{"formula": "CuPZr4", "sg": "P4/mcc, tetragonal", "case": "DFT-r2SCAN optimised crystal structure", "xc": "HSE06 + Boltzmann transport with a constant mean free path", "remark": "the same calculation in r2SCAN missed its lab check", "295 K ordinary Hall coeff. (low field, B along a, − for electrons, + for holes) [×10⁻¹⁰ m³/C]": 2.38, "weak-field ordinary Hall constant at 295 K for a c-axis field (positive if hole-like) [×10⁻¹⁰ m³/C]": 0.046, "ordinary R_H at 295 K (low-field limit, directional average, negative if electron-like) [×10⁻¹⁰ m³/C]": 1.60}
{"formula": "gas-phase silylation Pt(MeCp)(CH3)3 + SiH2Cl2 → Pt(SiHCl2)(MeCp)(CH3)2 + CH4", "xc": "ωB97M-V on a saddle from the learned potential OrbMol-v2", "remark": "not checked against measurements; DFT didn't confirm this saddle", "electronic energy of the transition state for step 1 of 2 on the singlet pathway relative to the separated reactants [kJ mol⁻¹]": 128.0}
{"formula": "the gas-phase dissociative ionization e⁻ + GaCl3(OMe2) → GaCl2(OMe2) + Cl⁺ + 2 e⁻", "xc": "ωB97M-V//ωB97X-D3(BJ)", "remark": "not checked against measurements", "0 K thermochemical threshold energy [eV]": 17.42}
{"formula": "polar orthorhombic (Pca21) HfO2 with Sr on 6.25% of the cation sites and compensating vacancies on 3.12% of the O sites", "case": "(111) film at +2% biaxial strain, one quasi-random Hf30Sr2O62 cell, single domain, axis 1 the long one and 3 along the polarization as counted from fluorite", "xc": "r2SCAN", "remark": "not checked against measurements; the polar phase is strongly distorted", "effective thin-film piezoelectric coefficient d33,f (substrate-clamped, along the surface normal) [pm/V]": 2.43}
{"formula": "Si", "case": "substitutional Cd atom (CdSi), charge 0, spin 1, about C3v symmetry, nucleus: Si with 4 Si at 2.33 to 2.36 Å, 4.71 Å from the atom with the most spin, mean of 3 alike", "xc": "r2SCAN on HSE06 geometries", "remark": "the ground state is unsure; the isotropic part lacks core polarization", "Si-29 contact hyperfine constant [MHz]": -3.25, "anisotropic part b of the silicon-29 hyperfine interaction (where A∥ = a + 2b) [MHz]": -1.11}
{"formula": "SbCl⁺ formation from gaseous SbClBr⁺ by neutral loss of Br", "xc": "ωB97M-V//ωB97X-D3(BJ)", "remark": "not checked against measurements", "dissociation energy at 0 K [eV]": 2.73}
{"formula": "gaseous MoClI⁻", "case": "anion of: chloroiodomolybdenum", "xc": "ωB97M-V//ωB97X-D3(BJ)", "ground-state multiplicity": 6}
{"formula": "CH3C(CH2)CH3 adsorbed on the Si-terminated (10-11) surface of hexagonal MoSi2", "xc": "rev-vdW-DF2", "remark": "this method missed its lab check", "adsorbate binding energy (negative = attractive) [eV]": -1.33, "ΔE_form (ref. CH4(g) and H2(g)) [eV]": 1.97}